Computed values

Calculations on RuN3O3Cl (No. 186) with LDA yield a harmonic average of the effective mass of holes over crystal directions of 2.179 m₀.
Calculations on Mg2SnS2Te (No. 156) with r²SCAN yield a harmonic average of the effective mass of holes over crystal directions of 0.467 m₀.
With v2-sregTM, we obtain for BaSr2MgSb2O (No. 107) (remark: doubtful) a harmonic average of the effective mass of holes over crystal directions of 0.408 m₀.
With LDA, we obtain for C3H6MoN2O6 (No. 11) (under 1.5 GPa pressure) (remark: doubtful) a harmonic average of the effective mass of holes over crystal directions of 5.762 m₀.
Calculations on C18H8N4O2 (No. 12) (under 2 GPa pressure) with rVV10 yield a harmonic average of the effective mass of holes over crystal directions of 1.696 m₀.
Calculations on Hf2SnSSe5 (No. 156) (+2% (0001) biaxial strain) with rev-vdW-DF2 yield a harmonic average of the effective mass of holes over crystal directions of 0.590 m₀, a total energy per atom referenced to zero strain of 7.971 meV per atom and an average in-plane stress (tensile positive) of 2.527 GPa.
With PBEsol, we obtain for the sodium niobium oxide NaNbO2 (No. 187) a harmonic average of the effective mass of holes over crystal directions of 0.683 m₀.
With rVV10, we obtain for C14H8O2 (No. 14) (under 1.5 GPa pressure) (remark: doubtful) a harmonic average of the effective mass of holes over crystal directions of 3.795 m₀.
Calculations on Sr3Bi2S4Te2 (R-3m) with rVV10 yield a harmonic average of the effective mass of holes over crystal directions of 0.732 m₀, a G_Hill of 23.75 GPa, a Young's modulus (Voigt–Reuss–Hill average) of 59.56 GPa, an elastic stiffness c11 of 81.77 GPa and an elastic stiffness c12 of 23.41 GPa.
Calculations on Li2TlAsS4 (No. 121) (+1.5% (100) biaxial strain) with r²SCAN (remark: doubtful) yield a harmonic average of the effective mass of holes over crystal directions of 0.741 m₀.
With MS1, we obtain for MgCdS2 (P3m1) (+2% biaxial strain in the (10-10) plane, other dimensions held) a harmonic average of the effective mass of holes over crystal directions of 0.605 m₀, a total energy per atom referenced to zero strain of 6.981 meV per atom and an average in-plane stress (tensile positive) of 2.447 GPa.
With rSCAN, we obtain for the barium titanium oxide Ba3Ti2O7 (No. 44) (-2% (010) biaxial strain) (remark: doubtful) a harmonic average of the effective mass of holes over crystal directions of 1.382 m₀.
With HSE06, we obtain for the potassium barium phosphide KBaP (No. 216) (+1.2% (110) biaxial strain) (remark: doubtful) a harmonic average of the effective mass of holes over crystal directions of 1.282 m₀.
With TASK, we obtain for the barium cadmium sulfide Ba2CdS3 (No. 164) (remark: doubtful) a harmonic average of the effective mass of holes over crystal directions of 0.912 m₀.
Calculations on the barium lanthanum copper sulfide BaLaCuS3 (No. 63) with PBEsol yield a harmonic average of the effective mass of holes over crystal directions of 0.690 m₀.
Calculations on the magnesium zinc oxide MgZn5O6 (No. 21) (ε_biax = +1.6% in the (010) plane, all other strains zero) with r²SCAN yield a harmonic average of the effective mass of holes over crystal directions of 0.689 m₀, a total energy per atom referenced to zero strain of 5.572 meV per atom and an average in-plane stress (tensile positive) of 4.638 GPa.